DFT results

r²SCAN predicts that Ni9Ti8Si2 (No. 187) has an E_f of -0.53 eV/atom.
DD-r2SCANH with spin-orbit coupling gives Hg2SO4 (No. 13) a minimum direct energy gap less the fundamental gap with the dielectric-dependent hybrid DD-r²SCANH of 0.90 eV.
HSE predicts that AlLi3P2 (No. 132) has a calculated band-gap energy of 2.25 eV. Measurements on AlLi3P2 (orthorhombic, Cmce) find a band gap of 2.75 eV (approximate value).
r²SCAN predicts that Pb13Tl2Pd2 (No. 87) has an E_f of -0.04 eV/atom.